{"compound": "Fe₅B₂Pb", "space_group": "#140", "method": "SevenNet-l3i5 (machine-learned potential)", "volume [Å³ per atom]": 12.6}
{"compound": "CsHS", "space_group": "#11", "method": "DFT-r2SCAN", "mean electron effective mass [electron masses]": 0.41}